First-principles data

Task: estimate the r²SCAN result for an O atom (bonded to 1 In, 1 Ga and 2 Zn; 3.18 Å from the defect) at an O vacancy holding one H (charge -1; as H on metal; the missing O was bonded to 1 In, 1 Ga and 2 Zn; nearest metals Zn at 1.7 Å, Ga at 2.0 Å, Zn at 2.3 Å, In at 2.5 Å and Zn at 3.2 Å) in InGaZnO4 (amorphous, low density, 4.75 g/cm³) (remark: such values missed their lab check; a learned potential made the glass; it may ionize in a larger cell; metals trap two of the electrons, and in HSE06 such forms are almost never as stable as charge +1; the sign means little, as η is near 1).
Answer: quadrupole coupling C_Q of ¹⁷O 2.50 MHz and field-gradient asymmetry η 0.92